First-principles data

r2SCAN+rVV10 predicts that WCl5 on the clean bixbyite Y2O3(111) surface (intact molecule, surface coverage 0.52 nm^-2) has a shortest bond from adsorbate Cl to surface Y of 2.88 Å, a shortest bond from adsorbate W to surface O of 1.82 Å and a maximum adsorption-induced W–Cl bond length change of 0.359 Å.